Computed values

When As substituting for Se in antifluorite Na2Se (space group Fm-3m) (1 in 8) is calculated with BLYP, the total spin moment ms of the cell is 1 μB and the maximum spin magnetic moment on a single atom is 0.650 μB.
When the (001) surface of Ni2Al5 (space group C2/c) (6.6 Å film) is calculated with DFT (PBEsol), the near-Fermi-level density of states (DOS, window half-width ≈ 0.2 eV) is 0.429 states/eV per atom.
We ran HSE06 hybrid DFT on tetragonal Zn₄Ag₄Au₅ (space group I4/m) and found that its near-Fermi-level density of states (DOS, window half-width ≈ 0.4 eV) is 0.248 states/eV per atom.
We ran r2SCAN+rVV10 on monoclinic NbTaAl₂O₈ (space group Cm) and found that its computed largest Eg near the Fermi energy is 4.229 eV and its computed E_gap (HOMO-LUMO) is 4.229 eV.
When a 2D sheet of rhombohedral YHBrI (space group R3m) (1 layer thick) is calculated with HSE06+D3, the computed min. direct gap is 4.460 eV.
When the (11-20) surface of HgZn4S3Te2 (space group R3m) (8.1 Å film) is calculated with HSE12, the computed min. direct gap is 2.628 eV.
When the neutral V_In defect in trigonal In₆AuSr₂ (space group P-3) (27-atom simulation cell) is calculated with HSE06 hybrid DFT, the near-Fermi-level density of states (DOS, window half-width ≈ 0.4 eV) is 0.406 states/eV per atom.
When substitutional vanadium on the tungsten site in trigonal WNb₅C₃ (space group P3m1) (site fraction 1/4) is calculated with r2SCAN meta-GGA, the energy of substitution is -0.60 eV.
We ran DFT (PBEsol) on the neutral As_P defect in rhombohedral La₈As₃P₃N (space group R-3m) (30-atom simulation cell) and found that its near-Fermi-level density of states (DOS, window half-width ≈ 0.4 eV) is 0.571 states/eV per atom.
When the neutral V_Pt defect in rhombohedral Pd₄PtSe₈ (space group R-3m) (52-atom simulation cell) is calculated with r2SCAN meta-GGA, the mean outward relaxation of the nearest neighbours around the defect is 0.184 angstrom and the largest displacement magnitude among host-lattice atoms is 0.184 angstrom.
When the neutral Nbᵢ defect in trigonal Nb₁₀Si₆C (space group P-31m) (34-atom simulation cell) is calculated with HSE06 hybrid DFT, the near-Fermi-level density of states (DOS, window half-width ≈ 0.4 eV) is 0.389 states/eV per atom.
We ran r2SCAN meta-GGA on BaPd6Sb4 (space group P-6m2) and found that its cell parameter a is 7.695 angstrom and its unit-cell parameter c is 4.365 angstrom.